First-principles data

the reaction CH3O* → CH3* + O* on Co(0001); r2SCAN+rVV10//rev-vdW-DF2 (remark: the same calculation in rev-vdW-DF2 missed its lab check); activation barrier relative to the adsorbed reactant: 1.57 eV